Computed values

dicobalt hexacarbonyl tert-butylacetylene adsorbed on bare TiN(100), coverage 0.56 per nm², intact by r2SCAN+rVV10 (remark: partly dissociated, with a bond stretched by over 18%) → shortest bond from adsorbate Co to surface Ti 2.93 Å, shortest bond from adsorbate O to surface Ti 2.23 Å, largest change in Co-Co bond length on adsorption 0.713 Å, largest change in Co-C bond length on adsorption 0.166 Å, largest change in C-C bond length on adsorption -0.044 Å